Calculated properties

A surface Ru atom (bonded to 9 Ru, and to O of the adsorbate; 0.1 Å above the adsorbate-free surface's top heavy atom; one of 3 alike) beside intact adsorbed RuO4 on bare Ru(0001) (coverage 0.99 per nm²) was studied in PBEsol ΔSCF on r2SCAN+rVV10 geometries (remark: its lab check passed, but had no case like this; partly dissociated, with a bond stretched by over 18%; at best metastable, as a reacted form is lower), where its Ru 3d5/2 binding energy (referenced to the Fermi level, calibrated to one measured line) equals 279.95 eV and its E$_B$(Ru 3d5/2) − E$_B$(substrate Ru 3d5/2) equals -0.04 eV.